[r2SCAN on HSE06 geometries] alpha-Al2O3 in R-3c, vacancy of O, charge -1, spin 1/2, about C1 symmetry, nucleus: Al with 3 O at 1.92 to 2.03 Å, 2.68 Å from the atom with the most spin (remark: this charge is never the stable one): ²⁷Al quadrupolar coupling constant = 11.4 MHz, spin density integrated over the atom's Voronoi cell = 0.222 electrons
[PBEsol on HSE06 geometries] AlN, O–vacancy complex (O_N–V_Al), charge +1, spin 3/2, about Cs symmetry, nucleus: Al with 4 N at 1.87 to 1.88 Å, 1.88 Å from the atom with the most spin, mean of 2 alike, the higher in isotropic coupling's size of 2 such (remark: a state with opposed spins is lower; the ground state is unsure; the sign means little, as η is near 1): ²⁷Al quadrupolar coupling constant = -2.74 MHz